{"formula": "AgAl₂LiSe₄", "sg": "#82", "xc": "r2SCAN meta-GGA", "V/N [Å3/atom]": 24}
{"formula": "As₂Ga₃Sb", "sg": "#186", "case": "constrained to the Al₃As₂Sb lattice", "xc": "HISS", "calculated energy band gap [eV]": 0.5}
{"formula": "Ca₂GePd₂Ru₂Si₃", "sg": "#5", "xc": "r2SCAN meta-GGA", "E_f [eV atom⁻¹]": -0.8}
{"formula": "Ba₆Cd₂In₃Na", "sg": "#71", "xc": "GGA-PBEsol", "density of states within about 0.4 eV of the Fermi energy [states/eV per atom]": 0.796}
{"formula": "Ge₂HfMo₂Zr", "sg": "#107", "xc": "r2SCAN meta-GGA", "density of states within about 0.2 eV of the Fermi energy [states/eV per atom]": 0.492}
{"formula": "AsCaSn₂", "sg": "#123", "xc": "MACE-MPA-0 (machine-learned potential)", "E_f [eV atom⁻¹]": -0.4}
{"formula": "LaFBr2", "sg": "P63/mmc", "case": "-1.5% uniaxial strain along [11-20]", "xc": "PET-MAD-S 1.6+D3(BJ) (machine-learned potential)", "V/N [Å3/atom]": 26}
{"formula": "Al₂BeSe₄", "sg": "#82", "xc": "r²SCAN+rVV10", "electron band mass [mₑ]": 0.37}
{"formula": "GaInMgS₂Te₂", "sg": "#1", "xc": "PET-MAD-S 1.6 (machine-learned potential)", "remark": "without LO-TO splitting", "highest-frequency Γ mode without LO–TO splitting [cm^-1]": 337}
{"formula": "In₅P₄Sb", "sg": "#82", "xc": "BEEF-vdW", "direction-averaged hole mass m_h (harmonic mean) [mₑ]": 0.084}
{"formula": "Ag₃Cu₅", "sg": "#65", "xc": "GGA-PBEsol", "E_f [eV atom⁻¹]": 0.1}
{"formula": "Mg₄Ra₂S₃Se₃", "sg": "#5", "xc": "GGA-PBEsol", "average high-frequency dielectric constant": 5.605, "static refractive index n(0) averaged over directions": 2.368}
{"formula": "CdSe₄TeZn₄", "sg": "#160", "case": "under 1.5 GPa pressure", "xc": "r2SCAN meta-GGA", "remark": "without LO-TO splitting", "highest-frequency Γ mode without LO–TO splitting [cm^-1]": 240}
{"formula": "LaNi₂ScSn₂", "sg": "#164", "xc": "WC", "V/N [Å3/atom]": 20}
{"formula": "Ba₃Se₂Sr₃Te₄", "sg": "#5", "xc": "DFT-LDA", "remark": "doubtful: it includes the strain energy of another functional's geometry", "E_f [eV atom⁻¹]": -1.8}
{"formula": "InGa2AlO6", "sg": "R-3", "case": "+1.5% biaxial strain in the (0001) plane", "xc": "HLE16", "average high-frequency dielectric constant": 3.445, "static refractive index n(0) averaged over directions": 1.856, "signed birefringence (n_ε − n_ω)": -0.162}
{"formula": "GaPtTa", "sg": "#194", "xc": "HSE06 hybrid DFT", "calculated energy band gap [eV]": 0.0}
{"formula": "AgCo₃NbNi", "sg": "#160", "case": "biaxial ε_∥ = -0.75%, (0001) plane", "xc": "r2SCAN meta-GGA", "net magnetization [μ_B/atom]": 0.7}
{"formula": "CoLuSi", "sg": "#129", "xc": "HSE06 hybrid DFT", "K_0 [GPa]": 114}
{"formula": "Cu₂MgRh", "sg": "#123", "xc": "PET-OMat-S (machine-learned potential)", "min. optical phonon freq. at Γ (imag. as negative) [cm^-1]": 156.8}
{"formula": "BaEu₄Y", "sg": "#123", "xc": "GGA-PBEsol", "transverse acoustic velocity v_T in polycrystalline form [km/s]": 1.240, "Debye characteristic temperature from elastic data [K]": 121.3}
{"formula": "InScSe₃Zn", "sg": "#63", "xc": "GGA-PBEsol", "remark": "without LO-TO splitting", "highest-frequency Γ mode without LO–TO splitting [cm^-1]": 260}
{"formula": "Co₄GeSi", "sg": "#123", "case": "constrained to the Pt₄GeSi lattice", "xc": "GGA-PBEsol", "density of states within about 0.2 eV of the Fermi energy [states/eV per atom]": 1.853, "spin polarization ratio near the Fermi energy [%]": -75.90, "maximum atom-resolved spin moment [μ_B]": 0.919}
{"formula": "AuBaGaGe₂", "sg": "#119", "xc": "r²SCAN+SOC", "density of states within about 0.2 eV of the Fermi energy [states/eV per atom]": 0.259}
{"formula": "Mg4NiRh", "sg": "Cmmm", "xc": "HSE06 hybrid DFT", "K_0 [GPa]": 62}
{"formula": "KO₂Sc", "sg": "#194", "xc": "SCAN+rVV10", "calculated energy band gap [eV]": 4.3}
{"formula": "BiHfTi₂", "sg": "#123", "case": "constrained to the Ti₂TaBi lattice", "xc": "r2SCAN meta-GGA", "density of states within about 0.2 eV of the Fermi energy [states/eV per atom]": 0.972, "average Fermi velocity [10⁵ m/s]": 2.645}
{"formula": "Th3P4-type Hf₃N₄", "case": "ε_[110] = -3%, uniaxial", "measured": "unstrained Hf3N4 (cubic Th3P4 type, I-43d): band gap = 1.8 eV (nearly direct; spectroscopy combined with theory, soft X-ray spectroscopy)", "xc": "HSE06 hybrid DFT", "calculated energy band gap [eV]": 1.9}
{"formula": "Pb₄S₂SnTe₃", "sg": "#8", "xc": "HSE06 hybrid DFT", "calculated energy band gap [eV]": 0.7}
{"formula": "CdSnTe₄Zn₂", "sg": "#12", "case": "biaxial ε_∥ = +1%, (010) plane", "xc": "PET-OMat-S (machine-learned potential)", "remark": "without LO-TO splitting", "highest-frequency Γ mode without LO–TO splitting [cm^-1]": 136}
{"formula": "K2ScF5", "sg": "P4/mmm", "xc": "r2SCAN meta-GGA", "V/N [Å3/atom]": 19}
{"formula": "Al₂Ti₃", "sg": "#166", "xc": "GGA-PBEsol", "stiffness matrix element C13 [GPa]": 53.62, "stiffness matrix element C33 [GPa]": 219.3, "stiffness matrix element C44 [GPa]": 70.17, "maximum atom-resolved spin moment [μ_B]": 0.385, "polycrystalline Poisson's ratio ν (Hill average)": 0.316, "v_L (polycrystal) [km/s]": 6.695}